Calculated properties

## PbCO3 in Pmmn, at 4 GPa
DFT (LDA) results
electron effective mass: 1.28 m_e

## NbTaS4 in P2/m
HSE06+D3(BJ) results
remark: doubtful: it includes the strain energy of another functional's geometry
formation energy: -1.2 eV/atom